DFT results

| Formula | Space group | Functional | Remark | Result |
|---|---|---|---|---|
| R-3c PrAlO3(10-14) on Fd-3m Si(110) | - | r²SCAN+rVV10 | - | interfacial work of separation 1.92 J/m2; shortest nearest-neighbor distance across the interface 1.75 Å; interface dipole potential -1.69 eV |
| ZnSnF6(01-12)/SiC(110) (F-43m) heterostructure | - | r²SCAN+rVV10 with HSE06 band edges | - | valence band offset (ZnSnF6 relative to SiC) -5.05 eV; conduction band offset (ZnSnF6 relative to SiC) -0.952 eV |
| CuTe(001) grown on Ca3VN3(010), fit 2 | - | r²SCAN+rVV10 | this method failed a lab check: work of separation | interfacial work of separation 0.662 J/m2 |
| Cu(110) grown on PtO2(010) | - | r²SCAN+rVV10 | - | shortest nearest-neighbor distance across the interface 1.92 Å; interface dipole potential -3.00 eV |
| Ba2NF(10-14) grown on Ca2ZnN2(001) | - | r²SCAN+rVV10 | - | interfacial work of separation 0.594 J/m2; shortest nearest-neighbor distance across the interface 2.58 Å; interface dipole potential 0.226 eV |
| ZnC4O4·2H2O | C2/c | a fit to the RPA's screening (on r²SCAN's bands) | - | inverse screening length μ 1.35 Å⁻¹ |
| HoRh(110) grown on cubic ZnS(110) | - | r²SCAN+rVV10 | this method failed a lab check: work of separation | interfacial work of separation 1.66 J/m2 |
| P42/mnm MgF2(101) on P42/mnm SnO2(101), fit 2 | - | r²SCAN+rVV10 with HSE06 band edges | - | valence band offset (MgF2 relative to SnO2) -2.65 eV; conduction band offset (MgF2 relative to SnO2) 4.13 eV |
| vertical Mg(OH)2/WSTe heterostructure of monolayers | - | r²SCAN+rVV10 | - | adhesion energy 15.2 meV Å⁻²; interface spacing 2.72 Å; interface dipole energy -0.140 eV |
| MoS2 monolayer in contact with CoSi2(111) | - | r²SCAN+rVV10 | - | unrelaxed separation energy per unit area 0.381 J/m2; interfacial separation d_int 3.08 Å; work function Φ of the contact 5.24 eV; vacuum level (VL) shift due to the added sheet -0.0130 eV |
| CaMgC2O6(10-11)/trigonal SiO2(10-10) heterostructure | - | r²SCAN+rVV10 with HSE06 band edges | - | valence band offset (CaMgC2O6 relative to SiO2) 2.12 eV; conduction band offset (CaMgC2O6 relative to SiO2) 1.45 eV |
| PtRu/a-Al2O3 interface | - | r²SCAN with HSE06 band edges | a learned potential made the glass; doubtful | p-SBH 3.47 eV |
| Re(0001) grown on ilmenite-type CaSnO3(0001) | - | r²SCAN+rVV10 | - | shortest nearest-neighbor distance across the interface 2.47 Å; interface dipole potential 4.71 eV |
| Ir(111) on top of BaTe(100) | - | r²SCAN+rVV10 with HSE06 band edges | this method failed a lab check: a barrier's change between two metals on one substrate | n-SBH 0.538 eV; p-SBH 1.51 eV |
| Pm-3m Ti3AlC(100) on Fm-3m Cu(111), fit 4 | - | r²SCAN+rVV10 | - | interfacial work of separation 3.16 J/m2; shortest nearest-neighbor distance across the interface 2.39 Å; work function difference (Ti3AlC minus Cu) -0.963 eV |
| BiOCl on SnS2 | - | r²SCAN+rVV10 with HSE06 band edges | - | conduction band offset (BiOCl relative to SnS2) 0.248 eV |
| vertical CH/GaS heterostructure of monolayers | - | r²SCAN+rVV10 with HSE06 band edges | - | conduction band offset (CH relative to GaS) 2.48 eV |
| P63/mcm Hf5Si3(0001) on Fd-3m Ge(111) | - | r²SCAN+rVV10 with HSE06 band edges | this method failed a lab check: a barrier's change between two metals on one substrate | n-SBH 0.401 eV; p-SBH 0.270 eV |
| SrN2O6(110)/AgGaTe2(110) heterostructure | - | r²SCAN+rVV10 with HSE06 band edges | - | valence band offset (SrN2O6 relative to AgGaTe2) -3.85 eV; conduction band offset (SrN2O6 relative to AgGaTe2) 0.871 eV |
| BaZnF4(010)/CuGaSe2(101) heterostructure | - | r²SCAN+rVV10 with HSE06 band edges | - | valence band offset (BaZnF4 relative to CuGaSe2) -4.02 eV; conduction band offset (BaZnF4 relative to CuGaSe2) 1.78 eV |
| Hf5Al3N(10-10) grown on LaRh2(100) | - | r²SCAN+rVV10 | - | interfacial work of separation 3.76 J/m2; shortest nearest-neighbor distance across the interface 2.39 Å; work function difference (Hf5Al3N minus LaRh2) 0.689 eV |
| Ru(10-11) grown on NiGe(001) | - | r²SCAN+rVV10 | - | interfacial work of separation 3.91 J/m2; shortest nearest-neighbor distance across the interface 2.32 Å; work function difference (Ru minus NiGe) 0.447 eV |
| vertical WSeTe/Mo0.5W0.5Se2 heterostructure of monolayers | - | r²SCAN+rVV10 with HSE06 band edges | this method failed a lab check: barrier for holes | valence band offset (Mo0.5W0.5Se2 relative to WSeTe) -0.718 eV |
| vertical BiI3/SnSe2 heterostructure of monolayers | - | r²SCAN+rVV10 with HSE06 band edges | - | conduction band offset (BiI3 relative to SnSe2) 0.400 eV |
| MgBr2 on GaGeTe | - | HSE06 with r²SCAN's spin-orbit shift | - | computed band gap of GaGeTe 1.58 eV; computed band gap of MgBr2 5.90 eV |
| RbYS2(0001) grown on rhombohedral Al2O3(0001) | - | r²SCAN+rVV10 | - | interfacial work of separation 0.481 J/m2; shortest nearest-neighbor distance across the interface 2.50 Å; interface dipole potential -2.72 eV |
| InAs0.8125Sb0.1875/In0.6875Al0.3125As on In0.8125Al0.1875As(001) | - | HSE06 + SOC | - | conduction band offset (In0.6875Al0.3125As relative to InAs0.8125Sb0.1875) 0.361 eV; valence band offset (InAs0.8125Sb0.1875 relative to In0.6875Al0.3125As) 0.423 eV; computed band gap of InAs0.8125Sb0.1875 0.110 eV; computed band gap of In0.6875Al0.3125As 0.894 eV |
| Pt(110) grown on LaFeO3(100) | - | r²SCAN+rVV10 | - | shortest nearest-neighbor distance across the interface 1.97 Å; interface dipole potential 0.439 eV |
| Sr2Nb2O7(010) grown on SrTiO3(100), fit 2 | - | r²SCAN+rVV10 | - | interfacial work of separation 1.36 J/m2; shortest nearest-neighbor distance across the interface 2.04 Å; interface dipole potential -0.422 eV |
| PrSF(001)/Ge(100) heterostructure, fit 2 | - | r²SCAN+rVV10 with HSE06 band edges | 4f levels left out | valence band offset (PrSF relative to Ge) -2.42 eV; conduction band offset (PrSF relative to Ge) -1.02 eV |
| TiSi on a Si(100) substrate | - | r²SCAN with HSE06 band edges | this method failed a lab check: a barrier's change on adding atoms | n-SBH 0.469 eV; p-SBH 0.650 eV |
| Pnnm Zr2Se(100) on P63/mmc CaIn2P2(0001) | - | r²SCAN+rVV10 | - | shortest nearest-neighbor distance across the interface 2.67 Å; interface dipole potential -0.456 eV |